intermetallic MgCu<sub>4</sub>ZnGa<sub>2</sub> (P4/mmm, No. 123) by r2SCAN → formation energy from the elements -0.1 eV/atom